With DFT-PBEsol, we obtain for MoSi2 (C11b structure) with Si replaced by B at the (112)[1-10] STGB (1.22 solute atoms/nm²) (remark: not checked against measurements) a segregation energy from the same sort of site in bulk MoSi2 (negative if bound) (most stable site) of -1.31 eV.